DFT results

cubic yttrium sesquioxide (space group Ia3̄, no. 206), Beᵢ diffusion, path: the lowest for long-range travel, charge +2
functional: HSE06
remark: not checked against measurements
migration energy ΔEm: 2.12 eV

NbC (space group Fm-3m), Si migration by the interstitial mechanism
functional: optB86b-vdW on r2SCAN geometries
remark: not checked against measurements
3D migration barrier: 2.91 eV
solution energy at the highest saddle point, relative to bulk Si: 9.05 eV

niobium diboride (space group P6/mmm, no. 191), Niᵢ diffusion
functional: PBEsol on r2SCAN geometries
remark: not checked against measurements
migration barrier within the (001) plane: 2.31 eV
3D migration barrier: 2.47 eV
solution energy at the highest saddle point, relative to bulk Ni: 6.99 eV
true interstitial energy above the ground-state configuration on a host lattice site: 2.12 eV
Em for the direct interstitial mechanism, solute never residing on a host site: 0.19 eV

cobalt disilicide (space group Fm3̄m, no. 225), Rhᵢ diffusion
functional: r2SCAN
remark: not checked against measurements
3D migration barrier: 2.64 eV
solution energy at the highest saddle point, relative to bulk Rh: 1.84 eV

diffusion of the interstitial N along the coincidence interface of Al3Sc(111) with Ta-terminated WC-type TaN(0001), matched at 1:4 surface cells, rotated by 0°, TaN strained by -1.6% and -1.6%
functional: PBEsol
remark: the same calculation in r2SCAN missed its lab check; an idealized interface
migration energy along [101̄]: 1.55 eV
migration energy along [1̄21̄]: 1.55 eV
excess migration barrier over bulk for the easiest direction: 0.45 eV
migration barrier in the easiest direction minus the bulk's, plus the segregation energy: -0.07 eV

tantalum(III) nitride (space group P6̄2m, no. 189), Snᵢ diffusion
functional: PBEsol on r2SCAN geometries
remark: not checked against measurements
migration energy along [001]: 3.21 eV
upper bound on the migration barrier for three-dimensional diffusion: 3.98 eV

titanium(IV) carbide (space group Fm3̄m, no. 225), Crᵢ diffusion
functional: PBEsol on r2SCAN geometries
remark: not checked against measurements
3D migration barrier: 0.58 eV
solution energy at the highest saddle point, relative to bulk Cr: 7.31 eV

molybdenum monophosphide (space group P6̄m2, no. 187), Os diffusion via vacancies, on Mo's site, paired with a vacancy of Mo
functional: r2SCAN
remark: not checked against measurements; a structure wasn't relaxed in its final electronic state; activation energies built on it missed their lab check
migration barrier within the (001) plane: 3.95 eV
upper bound on the migration barrier for three-dimensional diffusion: 5.54 eV
highest saddle-point energy for solute jumps, relative to the most stable solute–vacancy pair: 3.14 eV

iridium monosilicide (space group Pnma, no. 62), Inᵢ diffusion, axes b < a < c
functional: RPBE on r2SCAN geometries
remark: not checked against measurements
migration energy along [010]: 2.03 eV
3D migration barrier: 2.52 eV
solution energy at the highest saddle point, relative to bulk In: 4.82 eV

titanium disilicide (space group Cmcm, no. 63), Ta diffusion via vacancies, on Ti's site, paired with a vacancy of Ti, axes a < c < b
functional: optB86b-vdW on r2SCAN geometries
remark: not checked against measurements; an upper bound; activation energies built on it missed their lab check
migration energy along [100]: 5.32 eV
upper limit of the migration energy within the (010) plane: 5.64 eV
upper bound on the migration barrier for three-dimensional diffusion: 7.14 eV
highest saddle-point energy for solute jumps, relative to the most stable solute–vacancy pair: 4.33 eV

Ti2AlC (space group P63/mmc), Zr migration by the vacancy mechanism, on Al's site, paired with a vacancy of Al
functional: PBEsol on r2SCAN geometries
remark: not checked against measurements; an upper bound; activation energies built on it missed their lab check
migration barrier within the (001) plane: 0.89 eV
highest saddle-point energy for solute jumps, relative to the most stable solute–vacancy pair: 0.53 eV

RuAl (space group Pm-3m), La migration by the vacancy mechanism, on Al's site, paired with a vacancy of Al
functional: optB86b-vdW on r2SCAN geometries
remark: not checked against measurements; a structure wasn't relaxed in its final electronic state; an upper bound; activation energies built on it missed their lab check
3D migration barrier: 3.53 eV
highest saddle-point energy for solute jumps, relative to the most stable solute–vacancy pair: 1.72 eV

osmium (space group P6₃/mmc, no. 194), Zn diffusion via vacancies, on Os's site, paired with a vacancy of Os
functional: r2SCAN
remark: not checked against measurements
migration barrier within the (001) plane: 3.02 eV
upper bound on the migration barrier for three-dimensional diffusion: 3.10 eV
highest saddle-point energy for solute jumps, relative to the most stable solute–vacancy pair: 0.94 eV
solute–vacancy binding energy (positive = attractive): 0.44 eV

tungsten monocarbide (space group P6̄m2, no. 187), interstitial vanadium diffusion
functional: optB86b-vdW on r2SCAN geometries
remark: not checked against measurements
migration barrier within the (001) plane: 2.19 eV
3D migration barrier: 3.16 eV
solution energy at the highest saddle point, relative to bulk V: 10.40 eV

Ti2N (space group P42/mnm), In migration by the interstitial mechanism
functional: r2SCAN
remark: not checked against measurements; a lower, disordered structure isn't counted
migration energy along [001]: 0.28 eV
3D migration barrier: 2.04 eV
solution energy at the highest saddle point, relative to bulk In: 7.05 eV

Ti₂AlN (space group P6₃/mmc, no. 194), Os diffusion via vacancies, on Al's site, paired with a vacancy of Al
functional: RPBE on r2SCAN geometries
remark: not checked against measurements; activation energies built on it missed their lab check
migration barrier within the (001) plane: 0.96 eV
highest saddle-point energy for solute jumps, relative to the most stable solute–vacancy pair: 0.96 eV

molybdenum monocarbide (space group P6̄m2, no. 187), vanadium diffusion via vacancies, on Mo's site, paired with a vacancy of Mo
functional: PBEsol on r2SCAN geometries
remark: not checked against measurements; activation energies built on it missed their lab check
migration barrier within the (001) plane: 3.03 eV
upper bound on the migration barrier for three-dimensional diffusion: 3.45 eV
highest saddle-point energy for solute jumps, relative to the most stable solute–vacancy pair: 2.45 eV

diffusion of the interstitial Cu along the Σ13 (320)[001] symmetric tilt grain boundary in rock-salt TiN
functional: PBEsol
remark: not checked against measurements
migration energy along [001]: 2.43 eV

diffusion of the Co self-interstitial along the coincidence interface of B20 CoSi(001) with Ta-terminated WC-type TaN(0001), matched at 8:21 surface cells, rotated by 0°, TaN strained by -0.5% and -1.5%
functional: PBEsol
remark: the same calculation in r2SCAN missed its lab check; an idealized interface; the defect's lowest form includes an antisite, and might come apart; not relaxed in its magnetic state; the interface was relaxed in a higher electronic state
migration energy along [100]: 2.11 eV
migration energy along [010]: 2.11 eV
excess migration barrier over bulk for the easiest direction: 0.82 eV
migration barrier in the easiest direction minus the bulk's, plus the segregation energy: -2.42 eV

ruthenium monosilicide (space group Pm3̄m, no. 221), Ga diffusion via vacancies, on Ru's site, paired with a vacancy of Ru
functional: optB86b-vdW on r2SCAN geometries
remark: not checked against measurements; activation energies built on it missed their lab check
3D migration barrier: 3.35 eV
highest saddle-point energy for solute jumps, relative to the most stable solute–vacancy pair: 3.35 eV

zirconium (space group P6₃/mmc, no. 194), Pd diffusion via vacancies, on Zr's site, paired with a vacancy of Zr
functional: PBEsol on r2SCAN geometries
remark: not checked against measurements
migration barrier within the (001) plane: 0.87 eV
upper bound on the migration barrier for three-dimensional diffusion: 0.87 eV
highest saddle-point energy for solute jumps, relative to the most stable solute–vacancy pair: 0.88 eV
solute–vacancy binding energy (positive = attractive): 0.12 eV

ditantalum carbide (space group P3̄m1, no. 164), Irᵢ diffusion
functional: optB86b-vdW on r2SCAN geometries
remark: not checked against measurements
migration barrier within the (001) plane: 3.46 eV
upper bound on the migration barrier for three-dimensional diffusion: 3.77 eV
solution energy at the highest saddle point, relative to bulk Ir: 8.56 eV

diffusion of the pair of substitutional Ti and a vacancy on Al sites along the Σ3 (112)[1-10] symmetric tilt grain boundary in L12 Al3Sc
functional: RPBE
remark: not checked against measurements
migration energy along [11̄0]: 2.14 eV
migration energy along [111̄]: 2.03 eV

Ni2Al3 (space group P-3m1), Cd migration by the vacancy mechanism, starting from Cd on Ni's site and a vacancy of Ni, whose lowest pair has Cd moved to Al's site
functional: RPBE on r2SCAN geometries
remark: not checked against measurements; an upper bound; activation energies built on it missed their lab check
migration barrier within the (001) plane: 2.26 eV
upper bound on the migration barrier for three-dimensional diffusion: 2.72 eV
highest saddle-point energy for solute jumps, relative to the most stable solute–vacancy pair: 1.81 eV

migration of interstitial F along the Σ3 (112) symmetric tilt grain boundary about [11̄0] in CsCl-structured RhAl
functional: PBEsol
remark: not checked against measurements
migration energy along [11̄0]: 1.15 eV
migration energy along [111̄]: 1.46 eV
excess migration barrier over bulk for the easiest direction: 0.66 eV
migration barrier in the easiest direction minus the bulk's, plus the segregation energy: -0.85 eV

rock-salt zirconium(III) nitride (space group Fm3̄m, no. 225), vacancy-assisted diffusion of substitutional Pd on Zr sites, path: the lowest for long-range travel
functional: r2SCAN
remark: not checked against measurements
migration energy ΔEm: 2.84 eV

OsAl (space group Pm3̄m, no. 221), Ni diffusion via vacancies, on Os's site, paired with a vacancy of Os
functional: PBEsol on r2SCAN geometries
remark: not checked against measurements; an upper bound; activation energies built on it missed their lab check
3D migration barrier: 3.14 eV
highest saddle-point energy for solute jumps, relative to the most stable solute–vacancy pair: 2.32 eV

wurtzite BeO (space group P63mc), W migration by the interstitial mechanism, path: the lowest for long-range travel within one plane, charge +2
functional: DD-r2SCAN
remark: not checked against measurements
migration energy ΔEm: 1.64 eV

ScAl (space group Pm-3m), Sn migration by the vacancy mechanism, starting from Sn on Sc's site and a vacancy of Sc, whose lowest pair has Sn moved to Al's site
functional: r2SCAN
remark: not checked against measurements; the whole cell distorts, so it may depend on the cell's size; an upper bound; activation energies built on it missed their lab check
3D migration barrier: 1.55 eV
highest saddle-point energy for solute jumps, relative to the most stable solute–vacancy pair: 1.47 eV

zinc-blende gallium monoarsenide (space group F4̄3m, no. 216), Moᵢ diffusion, path: the lowest for long-range travel, charge +2
functional: PBEsol
remark: a change of spin could lower the barrier
migration energy ΔEm: 1.55 eV

diffusion of the pair of substitutional Sn and a vacancy on Si sites along the (211) twin boundary in C11b WSi2
functional: RPBE
remark: not checked against measurements
migration energy along [12̄0]: 2.23 eV
migration energy along [215̄]: 2.23 eV
excess migration barrier over bulk for the easiest direction: 1.36 eV

ZB indium monophosphide, Sᵢ diffusion, path: the lowest for long-range travel, charge 0
functional: r2SCAN
migration energy ΔEm: 0.90 eV